Calculated properties

Compound  System  Theory  Remark  Result
amorphous In-Ga-Zn oxide (In:Ga:Zn = 1:1:2)  Zn atom (bonded to 4 O; 3.83 Å from the defect) at interstitial H (charge -1; as a hydroxyl; nearest metals Zn at 2.3 Å, In at 2.5 Å, In at 2.8 Å, Zn at 2.8 Å and Ga at 3.1 Å)  r2SCAN meta-GGA  such values missed their lab check; a learned potential made the glass; it may ionize in a larger cell; metals trap two of the electrons, and in HSE06 such forms are almost never as stable as charge +1; includes a lasting rearrangement of the glass  C_Q (e²qQ/h) of ⁶⁷Zn 22.9 MHz; EFG tensor asymmetry 0.16
RuAl (CsCl prototype), Σ5 (310)[001] symmetric tilt GB, Ag on Al site  replacing the least crowded aluminum atom, one solute atom for every 0.84 nm²  r2SCAN meta-GGA  not checked against measurements  energy of the segregated solute minus that of the solute on a substitutional site in bulk RuAl -1.67 eV